PBEsol on HSE06 geometries gives the Ti-H pair (Ti_Hf–H_i) in hafnia (HfO2) [Pca2_1] (q = +2, S = 1/2, approximately C1 symmetry) (remark: the electron may be partly the host's own) a total spin population on the H atoms of 0.00 electrons, a total spin population on the Hf atoms of -0.01 electrons, a total spin population on the O atoms of 1.04 electrons and a total spin population on the Ti atoms of -0.03 electrons.